{"compound": "La2ScAlO6", "space_group": "P4/mcc", "method": "SevenNet-l3i5 (machine-learned potential)", "E_f [eV atom⁻¹]": -3.37}
{"compound": "CsCu2Br3", "space_group": "Cmcm", "method": "revTPSS", "remark": "doubtful: it includes the strain energy of another functional's geometry", "E_f [eV atom⁻¹]": -0.80}
{"compound": "Sn2GeSi", "space_group": "Pm", "method": "LDA", "E_f [eV atom⁻¹]": 0.11}
{"compound": "CuMnTe2", "space_group": "R-3m", "method": "SevenNet-0 (machine-learned potential)", "E_f [eV atom⁻¹]": -0.06}
{"compound": "ScB2N3", "space_group": "Cm", "method": "MACE-MPA-0 (machine-learned potential)", "E_f [eV atom⁻¹]": -1.14}
{"compound": "PdNiAu2Sn4", "space_group": "P-3m1", "method": "vdW-DF-C09", "E_f [eV atom⁻¹]": -0.23}
{"compound": "Ru5Rh3", "space_group": "Im-3m", "method": "PBEsol", "E_f [eV atom⁻¹]": 0.58}
{"compound": "Ga4SeS3", "space_group": "Pm", "method": "PBEsol+D3(BJ)", "remark": "doubtful: it includes the strain energy of another functional's geometry", "E_f [eV atom⁻¹]": -0.59}
{"compound": "Ta2Nb3N5", "space_group": "C2/m", "method": "SevenNet-l3i5 (machine-learned potential)", "E_f [eV atom⁻¹]": -0.93}
{"compound": "HfZrSi2O8", "space_group": "I-4m2", "method": "rSCAN", "remark": "doubtful: it includes the strain energy of another functional's geometry", "E_f [eV atom⁻¹]": -3.42}
{"compound": "CaCd3Zn2S6", "space_group": "P3m1", "method": "LDA", "remark": "doubtful: it includes the strain energy of another functional's geometry", "E_f [eV atom⁻¹]": -0.91}
{"compound": "Ge3S2Se", "space_group": "I4/mmm", "method": "PET-OMat-S (machine-learned potential)", "E_f [eV atom⁻¹]": -0.19}